* hydroxyl-covered monoclinic HfO2(-111) with OH densities of 2.3 nm⁻² (terminal) and 2.3 nm⁻² (bridging), N atom (in C8H21HfN2O; bonded to 2 C and Hf, and to Hf of the surface) of the adsorbed product of the step O-Hf(NEt2)3* + H2O → O-Hf(NEt2)2(OH)* + HNEt2 (earlier: Hf(NEt2)4 binds at O-H and loses NEt2 as HNEt2), surface coverage 0.76 nm⁻²: HSE06 ΔSCF on r2SCAN+rVV10 geometries (remark: not checked against measurements; the product may have lower forms) core-level N 1s binding-energy shift (relative to N bonded to 2 C and Hf in gaseous Hf(NEt2)4) 0.60 eV
* the gas-phase dissociation SiH2(OiPr) → SiH2 + OiPr: PBE0-D3(BJ)//ωB97X-D3(BJ) (remark: not checked against measurements) BDE(0 K) 3.81 eV
* decomposition of chemisorbed or physisorbed CH2OH to surface-bound HCHO and H on Al/Rh-terminated RhAl(110): harmonic transition-state theory on optB88-vdW//rev-vdW-DF2 (remark: the same calculation in rev-vdW-DF2 missed its lab check on barriers) log10 of the rate constant of the forward reaction in s⁻¹ at 200 °C 8.9, log10 of the rate constant of the forward reaction in s⁻¹ at 300 °C 9.6, log10 of the rate constant of the forward reaction in s⁻¹ at 400 °C 10.1, log10 of the backward rate constant in site⁻¹ s⁻¹ at 300 °C and unit coverages 5.6
* Si(100)-(2×1) with H-Si-Si-H surface dimers (one H per dimer atom), reaction Si-H* + BCl3 → Si-Cl* + BHCl2, cell footprint 1.18 nm²: optB88-vdW//r2SCAN+rVV10 (remark: r2SCAN+rVV10 missed its lab check on barriers) ETS − EIS, with the adsorbed state as initial state (IS) 0.57 eV, apparent activation energy relative to the separated reactants 0.20 eV
* monoclinic ZrO2 (P21/c), Pd_i: DD-RSH-CAM (remark: a lower state may be missing; this method missed its lab check on levels) zero-phonon line for hole capture in charge state +1 3.60 eV, dFC (hole capture, initial charge state +1) 1.42 eV, mean energy of the phonons coupled to hole capture by a centre of charge +1 64 meV, HR factor S, lower limit (h⁺ capture, charge state +1) 22.2, classical activation energy for non-radiative capture of a hole by the defect with charge +1 0.84 eV, PL band maximum ħω_max for radiative capture of a VBM hole in charge state +1 2.19 eV
* 1T-TiTe2 (P-3m1), r2SCAN structure: PBEsol (remark: without dispersion, so weakly bound layers or chains may lie too far apart; the lattice has imaginary phonons at 295 K in one or more functionals) ballistic conductance per unit area across the (0001) plane 0.143 ×10¹⁵ S/m², ballistic conductance per unit area across the (10-10) plane 0.309 ×10¹⁵ S/m², ballistic conductance per unit area across the (11-20) plane 0.316 ×10¹⁵ S/m², ballistic conductance per unit area across the (10-11) plane 0.296 ×10¹⁵ S/m²
* a rearranged form of amorphous Si3N4 with NH2 and NH, after adsorbing 3.4 HF per nm², 1.16 nm² cell: r2SCAN+rVV10 (remark: a rebuilt layer, which a real surface needn't reach; from a provisional projection; one patch of a glass that a learned potential made) initial mean ICOHP of intact N–Si backbonds, surface N later bonded to 1 added H -8.14 eV, post-modification mean ICOHP of surviving back bonds to Si at surface N bonded to 1 added H -8.37 eV
* amorphous InZnO_x (In/Zn = 1/3), Zn atom (bonded to 3 O; to 4 O without the defect; 1.81 Å from the defect) at an O vacancy (charge 0; the missing O was bonded to 1 In and 3 Zn; nearest metals Zn at 1.6 Å, Zn at 1.8 Å, In at 1.9 Å, Zn at 3.1 Å and Zn at 3.2 Å): r2SCAN (remark: such values missed their lab check; a learned potential made the glass; it may ionize in a larger cell) ⁶⁷Zn quadrupolar coupling constant C_Q -18.4 MHz, quadrupolar asymmetry 0.72
* Si-terminated C49-TiSi2(021) slab (cell edges a < c < b) with adsorbed SiClI3: detailed balance with unit sticking on rev-vdW-DF2 (remark: this method missed its lab check on binding energies; some starts fell apart, so it may be short-lived) log10 k_des (s⁻¹) at 200 °C 11.6, log10 k_des (s⁻¹) at 300 °C 12.6, log10 k_des (s⁻¹) at 400 °C 13.2
* gaseous Mo(O)H2, name: dihydridooxomolybdenum: B2GP-PLYP-D3(BJ)//ωB97X-D3(BJ) (remark: not checked against measurements; a ground state's spin is unsure) adiabatic electron affinity (AEA) 1.31 eV, vertical electron detachment energy of the anion 1.31 eV
* gas-phase DEA reaction SiCl2 + e⁻ → SiCl⁻ + Cl: r2SCAN-D4//ωB97X-D3(BJ) (remark: not checked against measurements) thermochemical threshold Eth(0 K) 3.07 eV
* InGaZnO4 with an amorphous structure, In atom (with a share of the trapped electrons; neighbours O at 2.09 and 2.35 Å; nearest metal Zn at 2.77 Å; 1.39 Å from the defect) at an O vacancy (charge 0; the missing O was bonded to 2 In and 2 Zn; nearest metals In at 1.4 Å, Zn at 1.8 Å, In at 2.4 Å, Zn at 2.8 Å and In at 3.8 Å): r2SCAN (remark: not checked against measurements; a learned potential made the glass; with the core hole its sign may differ) initial-state In 1s core-level shift (CLS) from the mean In binding energy in the defect-free film 0.30 eV, In 1s binding energy shift without final-state effects, relative to the same atom in the absence of the defect 0.24 eV
* the gas-phase reaction Al(CH3CH(CH3)O)(CH3)2 + Si(OH)3(Si(OH)3) → Al(Si(OH)3)(CH3)2 + Si(OH)3(OCH(CH3)2), second reactant: a molecular model of an oxygen vacancy, which is an Si-Si bond; surface modeled: silica: ωB97M-V//ωB97X-D3(BJ) (remark: not checked against measurements; another of the model's groups binds in the highest saddle, which may lie too low) enthalpy of the singlet transition state for step 1 of 2 relative to the separated reactants at 298 K -49.6 kJ mol⁻¹
* Ru atom inserted into amorphous TiO2, q = +4 e, averaged over the simulation cells: r2SCAN (remark: a learned potential made the glass) Bader charge of Ru in the initial state of the migration 1.85 e, N↑ − N↓ in the initial state of migration 1.3 Bohr magnetons, nearest-neighbor distance of Ru in the initial state of migration 1.90 Å, strain energy of the glass in the initial state of migration 6.00 eV
* ligand redistribution NbCl5(g) + BH3(g) → NbHCl4(g) + BH2Cl(g): collision-limit rate theory on PBE0-D3(BJ)//ωB97X-D3(BJ) (remark: not checked against measurements; no saddle was found, and the real rate may be far lower) log10 rate constant (upper bound, cm3 molecule-1 s-1, 100 °C, high-P limit) -9.2, log10 rate constant (upper bound, cm3 molecule-1 s-1, 200 °C, high-P limit) -9.2, log10 rate constant (upper bound, cm3 molecule-1 s-1, 300 °C, high-P limit) -9.1, log10 rate constant (upper bound, cm3 molecule-1 s-1, 400 °C, high-P limit) -9.1
* asymmetric 75° grain boundary (1 -4 2)/(-1 0 6) in L10 TiAl: PBEsol + Landauer transport (remark: the same calculation in r2SCAN missed its lab check on pure metals' clean boundaries; a form of nearly equal energy has another resistance; without spin, though a magnetic state lies lower) specific resistance (resistance × area) 2.23 fΩ m², mean reflection coefficient for electrons arriving from the (1 -4 2) grain 67.2 %, mean reflection coefficient for electrons arriving from the (-1 0 6) grain 61.9 %, areal Landauer conductance 0.2894 ×10¹⁵ S/m²
* gas-phase ion-pair formation e⁻ + IrH(chd) → Ir(chd)⁺ + H⁻ + e⁻, chd: 1,3-cyclohexadiene: B2GP-PLYP-D3(BJ)//ωB97X-D3(BJ) (remark: not checked against measurements) thermochemical threshold Eth(0 K) 9.20 eV
* gas-phase dipolar dissociation e⁻ + N2H2 → NH⁺ + NH⁻ + e⁻, parent molecule: diazene: ωB97M-V//ωB97X-D3(BJ) (remark: not checked against measurements; a ground state's spin is unsure) thermochemical threshold Eth(0 K) 18.38 eV
* vapor-phase SiH2 insertion into a bond of SiH3N(CH3)2 producing CH3N(CH3)SiH2SiH3: PW6B95-D3(BJ)//ωB97X-D3(BJ) ΔrH(298 K) -229.2 kJ mol⁻¹
* free pair of neutral sodium and cesium atoms, μ < 0 if Cs is δ−, lowest-energy electronic solution found: scalar-relativistic r2SCAN dipole moment at a separation of 2 Å 4.15 D, dipole moment at a separation of 2.2 Å 4.12 D, dipole moment at a separation of 2.4 Å 4.12 D, dipole moment at a separation of 2.6 Å 4.16 D, dipole moment at a separation of 2.8 Å 4.27 D, dipole moment at a separation of 3 Å 4.40 D
* rhombohedral perovskite LaAlO3, Na_i: r2SCAN (remark: this charge state isn't settled) shortest Na–O separation, defect charge 0 2.03 Å
* gas-phase oxidative addition Ir(EtCp) + H2O → IrH(EtCp)(OH): transition-state theory with Eckart tunneling on r2SCAN-D4//ωB97X-D3(BJ) (remark: the same calculation in ωB97M-V missed its lab check on rates; needs a change of spin, so may be far slower; overstated, as the saddle lies below the reactants; may be far slower at low pressure; strong spin-orbit coupling is left out) log10 k (k in cm³ molecule⁻¹ s⁻¹, 100 °C, singlet path, high-pressure limit) -9.3, log10 k (k in cm³ molecule⁻¹ s⁻¹, 200 °C, singlet path, high-pressure limit) -9.2, log10 k (k in cm³ molecule⁻¹ s⁻¹, 300 °C, singlet path, high-pressure limit) -9.2, log10 k (k in cm³ molecule⁻¹ s⁻¹, 400 °C, singlet path, high-pressure limit) -9.3
* the reaction CpH* → (Cp)* + H* on Ru(10-15): optB88-vdW//rev-vdW-DF2 (remark: the same calculation in rev-vdW-DF2 missed its lab check) activation barrier relative to the adsorbed reactant 0.58 eV, transition-state energy referenced to the vapor-phase reactant -2.17 eV
* an extra Cu atom in amorphous SiOₓ with x = 1.5, charge +1, Fermi level at mid-gap, mean over cells' lowest sites: HSE06 on r2SCAN geometries (remark: not checked against measurements; the glass is a bond-switching model; the glass settled further in some cells) solution energy relative to a free Cu atom -0.82 eV
* elementary step SiH3Br* → SiH3* + Br* on Si-terminated MoSi2(10-11) (hexagonal phase): rev-vdW-DF2 (remark: the saddle is mainly another motion than the bond's breaking; further bonds break past the saddle) breaking Si-Br bond distance at the TS 2.25 Å, magnitude of the imaginary vibrational wavenumber at the saddle point, slab kept rigid 67 cm-1, Bader charge on the adsorbate in the transition state (net) -0.03 e, ZPE correction to Ea,fwd -0.02 eV
* the gas-phase dissociation In(O2CH) → In + O2CH: ωB97M-V//ωB97X-D3(BJ) (remark: not checked against measurements) BDE(0 K) 4.51 eV
* formation of Mo((CH3)3CN)* and (CH3)3CN* from Mo((CH3)3CN)2* on the Mo(110) slab: optB88-vdW//rev-vdW-DF2 (remark: this method puts whole depositions too far uphill; a ligand is bound by another atom than usual; a bond is so stretched that an adsorbate may be little more than its pieces) surface reaction energy ΔE, each adsorbate in its own cell -0.40 eV
* amorphous InZnO_x (In/Zn = 2/1), O atom (bonded to 2 In and 2 Zn at 1.94 to 2.33 Å), no defects, quench #1: LAK on r2SCAN geometries (remark: such values missed their lab check; a learned potential made the glass) nuclear quadrupole coupling constant C_Q of ¹⁷O 2.32 MHz
* HfO2/SiO2 on strained Si0.75Ge0.25(001) lattice-matched in plane to Si, Si atom (bonded to 4 O at 1.60 to 1.63 Å; 2.5 Å into the amorphous SiO2 from the SiO2/HfO2 interface nearest the channel's upper face) in a stack: r2SCAN ΔSCF on HSE06 geometries (remark: atoms' shifts narrowly missed their lab check; one small model of the interface; the alloy is an ordered stand-in; the frozen core made Si's shifts 12% too large in test molecules; includes this model's interface dipole) silicon 2p binding energy minus its average over the interior of the Si0.75Ge0.25 3.68 eV
* hexagonal La2O3 (P-3m1), W_i: DD-RSH-CAM (remark: a lower state may be missing; spin-orbit coupling matters here, and is left out; less sure for a partly filled d or f shell; r2SCAN misplaces the host's 4f levels; the host's gap may be too wide; this method missed its lab check) transition level ε(4+/2+) measured from the VBM 3.76 eV, transition level ε(4+/2+) measured down from the CBM 2.52 eV, transition level ε(2+/+) measured from the VBM 4.16 eV, transition level ε(2+/+) measured down from the CBM 2.12 eV, transition level ε(+/0) measured from the VBM 4.91 eV, transition level ε(+/0) measured down from the CBM 1.37 eV
* three-Hf-backed O dangling-bond trap near the amorphous HfO2/single-layer MoS2 interface, 1.5 Å from interface 2 on the amorphous HfO2 side: HISS (remark: one site in one model; the defect moves or rebonds away from this site; the same calculation in HSE06 missed its lab check) energy separation from the monolayer MoS2 VBM up to the (+1/-1) transition level 0.66 eV
* SnO2:Hf (P42/mnm, 4.17% of the Sn sublattice, [Hf] = 1.1×10²¹ cm⁻³), periodic dopants in charge state q = 0, undoped lattice parameters from r2SCAN, w/o SOC: TASK on r2SCAN geometries (remark: the same calculation in HSE06 missed its lab check) calculated doped-minus-undoped band gap difference using the host-like band edges 0.161 eV